Computed values

orthorhombic Sb2Se3, Sb-site Y, 4c Wyckoff site, 6 Se neighbors, mean distance 2.95 Å
functional: HSE06
nearest-neighbour Y–Se distance, charge state +2: 2.86 angstrom
distance of the Y atom from the lattice site, charge +2: 0.72 angstrom
nearest-neighbour Y–Se distance, charge state 0: 2.87 angstrom
distance of the Y atom from the lattice site, charge 0: 0.40 angstrom
nearest-neighbour Y–Se distance, charge state -2: 2.83 angstrom
distance of the Y atom from the lattice site, charge -2: 0.45 angstrom